Ca1 Co1 Ir1 P2 (space group I-4m2, tetragonal) by r²SCAN -> plasma energy 2.86 eV, root mean square (RMS) electron velocity on the Fermi surface 3.75 ×10⁵ m/s, ρλ 24.3 ×10⁻¹⁶ Ω m², smallest principal plasma frequency 2.54 eV, largest intraband plasma frequency 3.40 eV, ρλ product along the best axis 18.2 ×10⁻¹⁶ Ω m²